Simulation summary

Q: What does SevenNet-l3i5 (machine-learned potential) give for HfZr₂Se₃TeS₂ (Cm) (remark: doubtful: it includes the strain energy of another functional's geometry)?
A: The formation energy is -1.31 eV per atom.

Task: estimate the GAM result for O substituting for P (next to 4 Cu and 3 Zr) in Zr2Cu2P3 (P-1) (1 in 12).
Answer: electronic density of states near the Fermi level (within about 0.4 eV) 0.383 states/eV per atom

Task: estimate the r²SCANh result for substitutional As on the O site (2-fold site) in CoVO₄ (Cmcm) (1 out of 24).
Answer: calculated largest gap near EF 1.942 eV, calculated HOMO-LUMO gap 1.942 eV, net spin magnetization integrated over the cell 9 μB and maximum local spin moment 2.665 μB

Q: What does PET-OMAD-S+D3(BJ) (machine-learned potential) give for Ga₅NP₃As (R3m)?
A: The incompressibility is 90 GPa.

Task: estimate the rVV10 result for a neutral Se vacancy (site 1 of 4) in Sc₂GeSe₄ (R3m) (supercell of 28 atoms).
Answer: electronic density of states near the Fermi level (within about 0.4 eV) 0.289 states/eV per atom

Task: estimate the r²SCAN result for the (101) surface of δ′-Ti2N (I41/amd) (14.9 Å film).
Answer: specific surface energy 2.62 J/m2

Q: What does HSE12s give for Ca2In8Sn (Cmmm)?
A: The electronic density of states near the Fermi level (within about 0.4 eV) is 0.433 states/eV per atom.

Q: What does PBEsol give for a slab cut parallel to the (100) plane of ZrTiAg (t ≈ 9 Å, outermost Ag atoms replaced with Li)?
A: The calculated electronic band gap is 0.00 eV.

Task: estimate the r²SCAN result for Nb substituting for Sn (next to 2 S and 4 Te) in TiSn3S4Te4 (C2) (1 in 6).
Answer: electronic density of states near the Fermi level (within about 0.4 eV) 0.330 states/eV per atom

Task: estimate the r²SCAN+D3(BJ) result for In3Ga5Se6S2 (P3m1).
Answer: calculated largest gap near EF 0.904 eV and calculated HOMO-LUMO gap 0.904 eV

Task: estimate the r²SCAN result for Ni₅Ge(100) surface (Cmmm) (d_slab = 5.3 Å).
Answer: specific surface energy 2.21 J/m2

Q: What does PBEsol give for Li₃AcAs₂ (C2/m)?
A: The Voigt–Reuss–Hill shear modulus is 38.75 GPa, the Young's modulus E in the Hill approximation is 92.81 GPa, the Hill-averaged Poisson ratio is 0.198, the polycrystalline longitudinal sound velocity is 4.309 km/s, the transverse elastic wave velocity in the polycrystal is 2.645 km/s and the Debye temperature derived from elastic moduli is 320.9 K.

Q: What does optB88-vdW give for the (101) surface of V5Ir4Pt (P4/mmm) (10.7 Å film)?
A: The work function φ is 4.53 eV.

Q: What does EV93 give for substitutional I on the Cl site (site 1 of 2) in Cs₂NiBrCl₅ (I4mm) (x_I = 20%)?
A: The median optical transition energy is 2.752 eV.

Task: estimate the LDA result for substitutional In on the Ga site in WZ GaAs (1 out of 18).
Answer: calculated HOMO-LUMO gap 0.156 eV

Q: What does AM05 give for a neutral O vacancy (2-fold site) in BaO₈Cl₂ (Fddd) (supercell of 44 atoms)?
A: The calculated largest gap near EF is 5.646 eV and the calculated HOMO-LUMO gap is 5.646 eV.